DFT results

[r²SCAN] calcium orthogermanate (Ca₂GeO₄) (space group #61), (001) face: IP = 4.54 eV
[r²SCAN] Na₂BiSbSe₄ (121) (space group #11): IP = 4.86 eV
[r²SCAN] HfTi₂O₆ (010) (space group #60): IP = 7.36 eV
[r²SCAN+rVV10] MgSb2Te4 (space group R-3m), (0001) surface: IP = 4.99 eV
[r²SCAN+U] MgNiMnF6 (space group P21/c), (031) surface: IP = 6.49 eV
[r²SCAN] PaTa₂B₃O₁₂ (131) (space group #70): IP = 7.28 eV
[r²SCAN+rVV10] CuPtO₂ (111) (space group #53): IP = 5.62 eV
[r²SCAN] CsKSb (space group R-3m), (10-11) surface: IP = 1.72 eV
[r²SCAN] Ra₂SiO₄ (001) (space group #62): IP = 3.96 eV
[r²SCAN] Sc2In8O11 (space group I4/m), (121) surface: IP = 5.37 eV
[r²SCAN] CaMgSi (space group Pnma), (100) surface: IP = 2.09 eV
[r²SCAN] Y₄Zr₃O₁₂ (112̄) (space group #12): IP = 6.16 eV
[r²SCAN] NiTaVO6 (space group C2/m), (100) surface: IP = 8.00 eV
[r²SCAN] HfO2 (space group Pa-3), (111) surface: IP = 7.56 eV
[r²SCAN] Ca3Mg6Si5 (space group P63/m), (11-20) surface: IP = 2.59 eV
[r²SCAN+U] NiGeO₃ (001) (space group #62): IP = 6.86 eV
[r²SCAN+rVV10] Al₂SbAs (110) (space group #122): IP = 5.35 eV
[r²SCAN+U] NiPtO3 (space group R-3), (0001) surface: IP = 5.55 eV
[r²SCAN+U] AgNiVO4 (space group Pnma), (110) surface: IP = 6.80 eV
[r²SCAN] SiO(SO₃) (space group #14), (001) face: IP = 7.27 eV
[r²SCAN+rVV10] AuAsTe (110) (space group #15): IP = 5.05 eV
[r²SCAN+rVV10] KMgSb (001) (space group #129): IP = 2.40 eV
[r²SCAN] sodium iodide (NaI) (space group #194), (0001) face: IP = 6.43 eV [observed: NaI (Fm-3m): ionisation energy 7.26 eV (photoelectric threshold)]
[r²SCAN+D4] BiScTe3 (space group C2/c), (11-1) surface: IP = 5.43 eV
[r²SCAN] Na6LaSb3 (space group Immm), (101) surface: IP = 2.98 eV
[r²SCAN+rVV10] KCu₃O₂ (0001) (space group #164): IP = 2.53 eV
[r²SCAN+rVV10] KPOF₅ (001) (space group #2): IP = 7.15 eV
[r²SCAN+D4] Hg₂Se (100) (space group #63): IP = 5.69 eV
[r²SCAN+rVV10] KLaP2S6 (space group P21/c), (100) surface: IP = 5.81 eV
[r²SCAN] TiSn5O12 (space group Pc), (010) surface: IP = 7.84 eV
[r²SCAN] In₄B₉Se₉ (100) (space group #2): IP = 5.23 eV
[r²SCAN] Ge₁₇Se₃ (001) (space group #51): IP = 4.60 eV